DFT results

rVV10 gives C7H6N4O (#2) (remark: doubtful: the cell isn't fully relaxed) a cell volume per atom of 10.2 Å³ per atom. HSE06+D3 gives C4H8N2O2Se (#2) (pressure: 4.5 GPa) a theoretical smallest valence-to-conduction band gap at the same k-point of 3.215 eV and a direction-averaged hole mass m_h (harmonic mean) of 2.441 m_e. DFT-r2SCAN gives InSbS4 (#2) a D(E) averaged from about 0.4 eV below to about 0.4 eV above E_F of 0.258 states/eV per atom. MACE-MPA-0 (machine-learned potential) predicts that Sr4Cu4TeSSe4 (#2) has a G_VRH of 20.74 GPa, a polycrystalline Young's modulus (Hill) of 52.37 GPa, a Poisson's ratio (Hill) of 0.263, a polycrystalline longitudinal elastic wave velocity v_l of 3.625 km/s, a shear sound speed (polycrystalline) of 2.057 km/s and a Debye temperature (elastic) of 229.4 K. DFT-HSE06 predicts that 6H-zinc monosulfide (under uniaxial strain of -3% in the [11-20] direction) has an average nearest-neighbor distance of 2.334 angstrom, a minimum first-shell distance around S of 2.333 angstrom and a longest center-to-vertex distance in the S coordination polyhedron of 2.349 angstrom. MACE-MPA-0 (machine-learned potential) gives LaPtAu2 (C2/c) (+1.6% uniaxial strain along [100]) a cell volume per atom of 22.3 Å³ per atom. DFT (LDA) predicts that MnSnGe (#107) (AFM ↑↓↑↓) has a largest local spin magnetic moment μ_spin of 1.494 μB. DFT-r2SCAN predicts that Ta2W4Mo (#166) (under uniaxial strain of +1.2% in the [0001] direction) has an average transverse strain of -0.398 %.